DFT results

Calculations on the etch step (*Ge)2SiCl2 + Cl(g) → (*Ge)SiCl3 + *Ge• (Cl• breaking the Si-Ge back bond, from the Si side; once the site has reacted with 1 Cl2) on Si₀.₅Ge₀.₅(100) 2×1 with a single Cl bonded to each dimer atom (at a site where one Si atom starts bonded to Cl at 2.03, Cl at 2.09, Ge at 2.37, Ge at 2.43 Å, 1.22 nm² cell) with HSE06-D3(BJ)//r2SCAN+rVV10 (remark: not checked against measurements; includes the strain of a crowded layer; one random arrangement of the alloy; the path was followed in a higher electronic state; without the halogen atom's spin-orbit coupling) yield an E(product) − E(separated reactants) of -2.67 eV.
With r2SCAN on r2SCAN+rVV10 geometries, we obtain for an N atom (in C8H24N4Ta; bonded to 2 C and Ta; one of 4 alike) of the adsorbed product of the step O-H* + Ta(NMe2)5 → O-Ta(NMe2)4* + HNMe2 on hydroxylated anatase TiO2(001), with 4.7 terminal OH per nm² (coverage 0.78 per nm²) (remark: the real surface's full reconstruction is left out; the product may have lower forms) a Bader effective charge of nitrogen in the ground state of -1.25 e, a N Bader charge (core-hole state, incl. hole charge) of -1.18 e, a number of electrons gained by the adsorbate on core-hole formation from Bader analysis, which overestimates the charge transfer of 0.13 and a range of initial-state N 1s core-level shifts among like atoms (max − min) of 0.61 eV.
Calculations on an isolated Ti adatom on Co(0001) under 1.5% biaxial compressive strain with RPBE yield a shortest distance to an Co atom at the most stable adsorption site of 2.27 Å, an adsorption height at the most stable site, measured from the clean surface's topmost atom of 1.72 Å, a QTAIM (Bader) charge at the minimum-energy site of 0.96 e and an absolute value of the Hirshfeld-projected spin moment on the adatom, most stable site of 1.12 μB.
With LAK on r2SCAN geometries, we obtain for a hydroxyl's O at interstitial H (charge +1) in amorphous In-Ga-Zn oxide (In:Ga:Zn = 1:4:1) (remark: such values missed their lab check; a learned potential made the glass; some sites include a lasting rearrangement of the glass) a mean magnitude of the ¹⁷O quadrupolar coupling constant C_Q over 32 sites of 6.03 MHz, a ¹⁷O C_Q magnitude (min of 32 sites) of 3.21 MHz, a ¹⁷O NMR quadrupolar coupling magnitude abs(C_Q), highest of 32 sites of 7.56 MHz, a ¹⁷O NQCC (C_Q) magnitude scatter (1σ, N = 32 sites) of 1.07 MHz, a magnitude of the ¹⁷O quadrupole coupling constant C_Q (e²qQ/h), mean of 7 sites bonded to 2 Ga of 6.30 MHz and a site-averaged magnitude of C_Q for ¹⁷O coordinated to 1 Ga and 1 Zn (6 sites) of 6.41 MHz.
With RPBE on r2SCAN geometries, we obtain for Ti on Ru's site in Ru2Al3 (I4/mmm) (remark: not checked against measurements) a heat of solution of titanium (references: bulk Ti and bulk Ru) of 0.94 eV.
Calculations on an ordered monolayer of the thiol C11H22S (R-SH → RS* + ½ H2, R = undec-10-enyl) on unmodified nickel (111) (3.85 molecules per nm², 1 per cell) with optB88-vdW on rev-vdW-DF2 geometries (remark: not checked against measurements; uncertain by about 0.2 μB) yield an adsorption-induced change in the spin magnetic moment of the ferromagnetic slab of -0.3 μB per molecule.
With ωB97M-V/C-PCM//B3LYP-D4, we obtain for the aqueous cleavage of the Si-O bond of Si-OH at a corner of the cube Si8O12, whose other corners bear H (a cluster model of SiO2) by water (3 further explicit waters, in pure water, associative path) (remark: this method missed its lab check; in ωB97M-V/SMD it lies below a neighboring minimum, so is no barrier from that side) a TS2 free energy vs. free reactants (2 H transfers, 25 °C) of 99.9 kJ/mol and a Gibbs energy ΔG of transition state 3 (involving 2 hydrogen transfers) at 25 °C referenced to the reactants at infinite separation of 97.8 kJ/mol.
With TASK, we obtain for a vacancy on the Ga site near the interface of HfO₂ and GaN (0001) (6.1 Å into the GaN from interface 1, the Ga face, (0001), of GaN against HfO2, at a site bonded to 4 N) (remark: one site in one model; the defect moves or rebonds away from this site; the same calculation in HSE06 missed its lab check) a Fermi level position above the GaN VBM where the stable charge state changes between +3 and 0 of 0.30 eV.
Calculations on an added O atom (bonded to 5 Ti at 2.12 to 2.29 Å; in the electrode's outer plane) at O on N's site (in the electrode's outer plane) in a stack of metal-insulator-metal stack (amorphous SiO₂, TiN(001) electrodes, O excess of 1.7 atoms/nm²) with LAK ΔSCF on r2SCAN geometries (remark: atoms' shifts narrowly missed their lab check; one small model of the interface; the shift's zero is unsure by a few tenths of an eV) yield an O 1s binding energy shift with respect to the average in defect-free amorphous SiO₂ at 3–5.5 Å from the metal of -2.12 eV.
With r2SCAN+rVV10, we obtain for adsorption structure of XeF₂ on bare, non-hydroxylated m-HfO₂(001) (coverage 0.95 per nm², intact) (remark: the surface is metastable, as it has a lower form; at best metastable, as a reacted form is lower in r2SCAN+rVV10) a shortest bond length between an F atom of the adsorbate and an Hf atom of the surface of 2.22 Å and a largest change in Xe-F bond length on adsorption of 0.115 Å.
Calculations on a pair made of an Y atom occupying a Zr lattice site and a F atom occupying an O lattice site in monoclinic zirconia (P2₁/c) (charge -1, spin 1/2, on the O site with 3 Zr at a mean 2.09 Å, about C1 symmetry, nucleus: Zr with 7 O at 2.06 to 2.25 Å, 3.4 Å from the atom with the most spin) with DD-PBE0 on HSE06 geometries yield a site spin magnetisation (Voronoi-cell integration) of 0.035 electrons.
With PBEsol ΔSCF on HSE06 geometries, we obtain for a Si atom (bonded to 3 O at 1.62 to 1.66 Å and 1 Si at 2.36 Å; 1.6 Å from the defect's centre; 2.9 Å into the amorphous SiO2 from the interface) at an O vacancy (charge 0; 2.0 Å into the amorphous SiO2 from the interface) in a stack of m-HfO₂(001) on a-SiO₂ (remark: atoms' shifts narrowly missed their lab check; one small model of the interface; the frozen core made Si's shifts 12% too large in test molecules) a Si 2p CLS vs. mean BE inside defect-free a-SiO₂ of -1.39 eV, an initial-state Si 2p CLS vs. the mean line of the defect-free a-SiO₂ interior of -0.70 eV and a screening contribution to the Si 2p binding-energy shift with respect to the average inside the a-SiO₂ without the defect of -0.69 eV.